Simulation summary

Ba4Rh2AuZn in P-6m2
functional: PET-OMat-S (machine-learned potential)
E$_f$: -0.34 eV atom⁻¹

HfTi$_2$Ir$_2$PdZnIn$_2$ in Amm2
functional: PET-MAD-S 1.6 (machine-learned potential)
E$_f$: -0.63 eV atom⁻¹

TiTa$_5$W$_6$ in Immm
functional: vdW-DF3-opt2
remark: doubtful: it includes the strain energy of another functional's geometry
E$_f$: -0.08 eV atom⁻¹

LaCuS2 in P3m1
functional: PBEsol+D3(BJ)
remark: doubtful: it includes the strain energy of another functional's geometry
E$_f$: -1.43 eV atom⁻¹

Ti$_4$Nb$_4$Rh in I4/mmm
functional: SG4
remark: doubtful: it includes the strain energy of another functional's geometry
E$_f$: -0.18 eV atom⁻¹

MgYPdAg in F$\bar{4}$3m
functional: HSE06
remark: doubtful: it includes the strain energy of another functional's geometry
E$_f$: -0.60 eV atom⁻¹

ZrTaTiWC$_4$ in Cm
functional: PET-OMat-S (machine-learned potential)
E$_f$: -0.61 eV atom⁻¹

Cd2MgZn5Te8 in Cm
functional: LDA
remark: doubtful: it includes the strain energy of another functional's geometry
E$_f$: -0.41 eV atom⁻¹

Ca$_2$Mg$_4$Zn in R$\bar{3}$m
functional: PBEsol+D3(BJ)
remark: doubtful: it includes the strain energy of another functional's geometry
E$_f$: -0.04 eV atom⁻¹

Sr5Nb4O15 in P-3m1
functional: r2SCAN
E$_f$: -3.25 eV atom⁻¹

Au$_5$CuSn$_6$ in P$\bar{3}$1m
functional: optB88-vdW
remark: doubtful: it includes the strain energy of another functional's geometry
E$_f$: -0.03 eV atom⁻¹

FeRh2Pt in I-4m2
functional: r2SCAN
E$_f$: -0.17 eV atom⁻¹

Al3B2P4As in Cm
functional: PBEsol
E$_f$: -0.29 eV atom⁻¹

YAgSe$_2$ in P2$_1$2$_1$2$_1$
functional: r²SCAN+rVV10+SOC
remark: doubtful: it includes the strain energy of another functional's geometry
E$_f$: -1.42 eV atom⁻¹

Sb$_5$As$_3$Se$_{12}$ in Pm
functional: PET-OMat-S+D3(BJ) (machine-learned potential)
E$_f$: -0.19 eV atom⁻¹

TiRhCu in I4mm
functional: PBEsol
E$_f$: -0.48 eV atom⁻¹

Sc$_4$FeGa in C2/c
functional: LDA
remark: doubtful: it includes the strain energy of another functional's geometry
E$_f$: -0.31 eV atom⁻¹

RhPd2Cu5 in I4/mmm
functional: PBEsol
E$_f$: -0.01 eV atom⁻¹

RaSr$_2$F$_6$ in I4/mmm
functional: r2SCAN
E$_f$: -4.16 eV atom⁻¹

Ti2MoGe6 in C222
functional: r²SCAN+rVV10
remark: doubtful: it includes the strain energy of another functional's geometry
E$_f$: -0.33 eV atom⁻¹

Pb$_8$Se$_3$S$_3$ in C2/m
functional: LDA
remark: doubtful: it includes the strain energy of another functional's geometry
E$_f$: -0.45 eV atom⁻¹

Cd$_3$ZnS$_3$Te in P3m1
functional: r²SCAN+SOC
remark: doubtful: it includes the strain energy of another functional's geometry
E$_f$: -0.72 eV atom⁻¹

YNbO$_4$ in P2/c
functional: r2SCAN
remark: doubtful: it includes the strain energy of another functional's geometry
E$_f$: -3.52 eV atom⁻¹

Zn$_2$Ge$_2$P$_3$As in C2
functional: PBEsol
E$_f$: -0.19 eV atom⁻¹

RuCoNi$_2$ in P$\bar{6}$m2
functional: BEEF-vdW
remark: doubtful: it includes the strain energy of another functional's geometry
E$_f$: 0.15 eV atom⁻¹

VIrGa in P$\bar{6}$2m
functional: PET-OMat-S (machine-learned potential)
E$_f$: -0.45 eV atom⁻¹

BaCaZnBi$_2$ in Cmc2$_1$
functional: PET-OMat-S (machine-learned potential)
E$_f$: -0.70 eV atom⁻¹

Ti$_4$CdCu in Pmmn
functional: PBEsol
E$_f$: -0.06 eV atom⁻¹

Sc$_4$C$_2$F$_3$ in P$\bar{3}$m1, 2D sheet, layer number N = 1
functional: LDA
remark: doubtful: it includes the strain energy of another functional's geometry
E$_f$: -2.25 eV atom⁻¹

ZrSe$_2$ in R$\bar{3}$m
functional: rVV10
E$_f$: -1.30 eV atom⁻¹

PtPdTe$_3$S in P3m1
functional: rev-vdW-DF2
E$_f$: -0.29 eV atom⁻¹

K$_4$Ag$_2$Au$_2$SeS$_3$ in Imm2
functional: r2SCAN
E$_f$: -0.79 eV atom⁻¹